## Mn2HgCuO6 in C2/m
r²SCAN+U, with HSE06's ε∞ results
static dielectric constant ε_0: 9